Q: What does transition-state theory on ωB97M-V//r2SCAN+rVV10 give for MoO2Cl2 adsorbed on Cl-terminated Si(100)-(2×1), one Cl per surface dimer atom (1.18 nm² supercell, gas pressure 10 Pa) (remark: not checked against measurements)?
A: The log₁₀ of the equilibrium fractional surface coverage of the undissociated molecule at 250 °C, reactions excluded is -9.8.

Q: What does transition-state theory on r2SCAN+rVV10 give for trimethylaluminium adsorbed on a full inhibitor layer of bis(dimethylamino)dimethylsilane (bound by SiMe2(NMe2)2 → SiC4H12N* + C2H6N*; 1.3 per nm²) on W(110) (clean surface) (1.48 nm² supercell, gas pressure 10 Pa) (remark: not checked against measurements; with estimated vibrations)?
A: The log₁₀ of the equilibrium fractional surface coverage of the undissociated molecule at 250 °C, reactions excluded is -7.2.

Q: What does transition-state theory on optB88-vdW//r2SCAN+rVV10 give for tetrakis(dimethylamido)hafnium adsorbed on β-Si3N4(0001) with mixed OH/NH termination (6.0 and 6.0 groups per nm², respectively) (1.50 nm² supercell, gas pressure 10 Pa) (remark: not checked against measurements; the slab has a lower form)?
A: The log₁₀ of the equilibrium fractional surface coverage of the undissociated molecule at 250 °C, reactions excluded is -6.0.

Q: What does transition-state theory on optB88-vdW//r2SCAN+rVV10 give for MoCl5 adsorbed on a full inhibitor layer of acetylacetone (enol) (bound by Hacac → C5H7O2* + ½ H2; 3.4 per nm²), less one molecule per cell, on clean (100) surface of TiN (1.78 nm² supercell, gas pressure 10 Pa) (remark: not checked against measurements; with estimated vibrations)?
A: The log₁₀ of the equilibrium fractional surface coverage of the undissociated molecule at 400 °C, reactions excluded is 0.0.

Q: What does transition-state theory on rev-vdW-DF2//r2SCAN+rVV10 give for tricarbonyl(trimethylenemethane)ruthenium adsorbed on a full inhibitor layer of methanesulfonic acid (bound by MeSO3H + OH* → CH3SO3* + H2O; 3.4 per nm²) on amorphous SiO2 surface with an OH density of 4.1 nm⁻² (1.45 nm² supercell, gas pressure 10 Pa) (remark: not checked against measurements; one patch of a glass that a learned potential made; the slab has a lower form; with estimated vibrations)?
A: The log₁₀ of the equilibrium fractional surface coverage of the undissociated molecule at 250 °C, reactions excluded is -9.3.

Task: estimate the transition-state theory on r2SCAN+rVV10 result for trimethylamine adsorbed on amorphous HfO2 surface with an OH density of 6.7 nm⁻² (1.19 nm² supercell, gas pressure 10 Pa) (remark: not checked against measurements; one patch of a glass that a learned potential made).
Answer: log₁₀ of the equilibrium fractional surface coverage of the undissociated molecule at 250 °C, reactions excluded -2.4

Task: estimate the transition-state theory on r2SCAN+rVV10 result for MoO2Cl2 adsorbed on a full inhibitor layer of isopropanol (bound by iPrOH + OH* → C3H7O* + H2O; 3.6 per nm²) on amorphous Al2O3 surface with an OH density of 7.2 nm⁻² (1.11 nm² supercell, gas pressure 10 Pa) (remark: not checked against measurements; one patch of a glass that a learned potential made; the slab has a lower form; with estimated vibrations).
Answer: log₁₀ of the equilibrium fractional surface coverage of the undissociated molecule at 400 °C, reactions excluded -10.1

Q: What does transition-state theory on r2SCAN+rVV10 give for MoCl5 adsorbed on a full inhibitor layer of acetone (bound by acetone → C3H5O* + ½ H2; 4.6 per nm²), less one molecule per cell, on Mo(110) (clean surface) (1.54 nm² supercell, gas pressure 10 Pa) (remark: not checked against measurements; the inhibitors move aside, over an unknown barrier; with estimated vibrations)?
A: The log₁₀ of the equilibrium fractional surface coverage of the undissociated molecule at 400 °C, reactions excluded is 0.0.

Q: What does transition-state theory on rev-vdW-DF2//r2SCAN+rVV10 give for (dimethylamino)trimethylsilane adsorbed on Ru(0001)-(2×2)-O (0.25 ML, hcp sites) (1.01 nm² supercell, gas pressure 10 Pa) (remark: not checked against measurements)?
A: The log₁₀ of the equilibrium fractional surface coverage of the undissociated molecule at 250 °C, reactions excluded is -6.2.

Q: What does transition-state theory on HSE06-D3(BJ)//r2SCAN+rVV10 give for H2 adsorbed on hydroxylated monoclinic ZrO2(-111), with 4.5 bridging OH per nm², carrying the product of O-H* + MoO2Cl2 → O-MoO2Cl* + HCl (1.33 nm² supercell, gas pressure 10 Pa) (remark: not checked against measurements; the precursor's own reaction is doubtful)?
A: The log₁₀ of the equilibrium fractional surface coverage of the undissociated molecule at 250 °C, reactions excluded is -7.8.

Task: estimate the transition-state theory on rev-vdW-DF2//r2SCAN+rVV10 result for NH3 adsorbed on a full inhibitor layer of acetic acid (bound by AcOH → C2H3O2* + ½ H2; 6.7 per nm²) on Cu(111) (clean surface) (1.48 nm² supercell, gas pressure 10 Pa) (remark: r2SCAN+rVV10 missed its lab check on layers' densities and losses; includes a rearrangement of the surface).
Answer: log₁₀ of the equilibrium fractional surface coverage of the undissociated molecule at 250 °C, reactions excluded -10.6

Q: What does transition-state theory on rev-vdW-DF2//r2SCAN+rVV10 give for (2,4-dimethylpentadienyl)(ethylcyclopentadienyl)ruthenium adsorbed on amorphous Ta2O5 surface with an OH density of 4.7 nm⁻² (1.27 nm² supercell, gas pressure 10 Pa) (remark: not checked against measurements; one patch of a glass that a learned potential made; the slab has a lower form)?
A: The log₁₀ of the equilibrium fractional surface coverage of the undissociated molecule at 250 °C, reactions excluded is -4.0.

Task: estimate the transition-state theory on optB88-vdW//r2SCAN+rVV10 result for H2 adsorbed on (0001)-oriented AlN (uppermost Al sites ¾ NH2, ¼ NH3) with N-bound MoF5 left by HF elimination between MoF6 and a surface N-H group (1.00 nm² supercell, gas pressure 10 Pa) (remark: not checked against measurements; the polar slab has an unscreened field; the precursor's own reaction is doubtful; the reference surface relaxed to a lower form).
Answer: log₁₀ of the equilibrium fractional surface coverage of the undissociated molecule at 250 °C, reactions excluded -7.7

Q: What does transition-state theory on optB88-vdW//r2SCAN+rVV10 give for MoF6 adsorbed on a-MoO3 surface (4.1 OH nm⁻²) representing the native oxide of molybdenum (1.46 nm² supercell, gas pressure 10 Pa) (remark: not checked against measurements; one patch of a glass that a learned potential made)?
A: The log₁₀ of the equilibrium fractional surface coverage of the undissociated molecule at 250 °C, reactions excluded is -10.9.